Computed values

amorphous Al3O3N network, reaction Al-N + H2 → Al-H + H-N of one molecule with one Al-N bond, attack at Al with 1 O and 3 N nearest neighbors, breaking a typical 1.89 Å bond to N, which has 4 Al neighbors and bond angles of 82°, 88° and 114° with that bond
functional: PBE0-D3(BJ) on r2SCAN+rVV10 geometries
remark: a learned potential made the glass
calculated HOMO–LUMO gap at Γ of the initial molecule-free cell: 5.35 eV
calculated reactant-state energy gap of the cell at the Gamma point (molecule alongside): 5.34 eV

zinc-blende InP (F-43m), C on P's site next to P on In's site, charge 0, spin 1/2, about Cs symmetry, nucleus: C with 1 P at 1.79 Å and 3 In at 2.32 to 2.35 Å, part of the defect, 3.82 Å from the atom with the most spin
functional: hybrid DFT (HSE06)
isotropic ¹³C hyperfine coupling constant: 62.1 MHz
anisotropic ¹³C HFC A_aniso (A∥ = A_iso + 2A_aniso): 4.86 MHz
Voronoi spin population of the atom: 0.053 electrons
Ns↑ − Ns↓ in the atom's PAW sphere: 0.009 electrons
p-orbital spin population in the atom's PAW sphere: 0.022 electrons